* radium difluoride (110) surface in Fm-3m, 11.2 Å thick film: r2SCAN+D4+SOC electron affinity χ 0.53 eV
* Ti2Pd2Au2InAl in P-4m2, neutral Au-on-In antisite, 32-atom cell: r²SCAN average DOS within approximately ±0.4 eV of the Fermi level 0.590 states/eV per atom
* Bi2RhTi4 in C2/c, neutral missing Ti atom (V_Ti), supercell of 28 atoms: HSE06 (remark: doubtful: the average over energy may be far from the value at the Fermi level itself, and can even change the other way) average DOS within approximately ±0.4 eV of the Fermi level 0.596 states/eV per atom
* CaHfNi2 in P4/mmm: GGA-PBEsol average DOS within approximately ±0.4 eV of the Fermi level 0.630 states/eV per atom, isotropic shear modulus μ (Hill approximation) 41.22 GPa, VRH Young's modulus 106.7 GPa, elastic modulus C11 152.5 GPa, elastic modulus C12 67.26 GPa, elastic modulus C13 47.36 GPa
* CaGeMg (001) surface in P4/nmm, 14.6 Å thick film: HSE06 surface energy σ 0.54 J m⁻²
* Ag4PdSn in C2: AM05 average DOS within approximately ±0.4 eV of the Fermi level 0.290 states/eV per atom
* AsIn3P2 in P63mc: r²SCAN atomic volume 26.6 A^3/atom
* ordered GeS0.25Se0.5Te0.25 in Pm: rVV10 bulk modulus K 28 GPa